r2SCAN gives Mn at the Σ9 (114)[1-10] symmetric tilt grain boundary in fcc Ir (most stable site, one solute atom per 1.25 nm²) a shortest Mn–Ir interatomic distance involving the solute of 2.66 Å, a Mn solute charge from Bader analysis of 1.06 e, a Hirshfeld magnetic moment of the Mn solute of 3.83 μ_B and a V_Vor(Mn solute) of 16.2 Å³.